DFT results

PBEsol predicts that Ag6CuPt7 (space group Amm2, no. 38) has a calculated energy band gap of 0.00 eV. BEEF-vdW predicts that a neutral missing chromium atom in Nb2CrMn (space group P4/mmm, no. 123) (32-atom supercell, elemental reference states) (remark: doubtful: it includes the strain energy of another functional's geometry) has a ΔE_f of 1.64 eV. r²SCAN+SOC gives the (100) facet of BaZn2Sb2 (space group P4/nmm, no. 129) (slab thickness = 10.1 Å) (remark: doubtful: it includes the strain energy of another functional's geometry) a specific surface energy of 0.41 J/m2. r²SCAN+SOC gives the (001) facet of Ag8Sn (space group I4/mmm, no. 139) (slab thickness = 6.1 Å) a WF of 4.13 eV. PBEsol predicts that substitutional tin on the germanium site in Ca2Cu3Ge (space group P63/mmc, no. 194) (1/6 substitution) has a N(E) within ~0.4 eV of E_F of 0.409 states/eV per atom. r2SCAN predicts that the (110) surface of ZrPbO4 (space group I41md) (7.4 Å film) has a calculated energy band gap of 1.56 eV. HLE16 gives the (100) facet of CaHOF (space group Pmn21, no. 31) (slab thickness = 10.6 Å) an electron affinity of 1.47 eV. HSE06 gives substitutional bismuth on the silicon site (next to 4 C) in disilicon carbide (Si2C) (space group I-4m2, no. 119) (1/20 substitution) an energy of substitution of 4.48 eV. HSE06 gives substitutional silicon on the germanium site in hafnium germanate (HfGeO4) (space group C2/c, no. 15) (1/4 substitution) a calculated width of the largest electronic gap close to E_F of 6.247 eV and a calculated energy gap between occupied and unoccupied states of 6.247 eV. PBEsol+D3(BJ) predicts that the (11-20) facet of potassium azide (KN3) (space group R-3m, no. 166) (slab thickness = 10.3 Å) (remark: doubtful: it includes the strain energy of another functional's geometry) has a specific surface energy of 0.25 J/m2. r2SCAN predicts that substitutional iodine on the bromine site in vacancy-ordered double perovskite cesium tellurium bromide (1/24 substitution) has an energy of substitution of 0.45 eV. PBEsol predicts that La5Ag4 (space group C2/m) has a calculated energy band gap of 0.00 eV.